Computed values

Li3YI6 (lithium yttrium iodide) in C2, monoclinic by DFT-r2SCAN -> enthalpy of formation -1.48 eV atom⁻¹
Fe2(NH3)2N3H3 in R32 by DFT-r2SCAN -> enthalpy of formation -0.18 eV atom⁻¹
intermetallic YIrGa in Pnma, orthorhombic by DFT-PBE -> enthalpy of formation -0.86 eV atom⁻¹
CsEuNb2O7 (cesium europium niobium oxide) in Pmm2, orthorhombic by DFT-r2SCAN -> enthalpy of formation -2.91 eV atom⁻¹
MgSiO3 in Pnma, orthorhombic by DFT-PBE -> enthalpy of formation -2.58 eV atom⁻¹; vs experiment: formation enthalpy -1445.1 kJ/mol (perovskite (orthorhombic), 298 K)
In2TiBr6 (indium titanium bromide) in Fm-3m, cubic by DFT-PBE -> enthalpy of formation -0.97 eV atom⁻¹
NaMnAlAs2 in Pmm2 by DFT-r2SCAN -> enthalpy of formation -0.56 eV atom⁻¹
CoO (cobalt oxide) in R3m, rhombohedral by r²SCAN+U -> enthalpy of formation -1.06 eV atom⁻¹; vs experiment: CoO (Fm-3m): formation enthalpy -238.4 kJ/mol